Computed values

* CsPbI2Br (space group Pnma): AM05 unit cell dimension a 9.002 angstrom, b-axis lattice constant 11.707 angstrom, c lattice constant 8.694 angstrom
* OZn: HSEsol heat of formation -1.60 eV per atom; vs observed: formation enthalpy = -348 kJ/mol (298 K)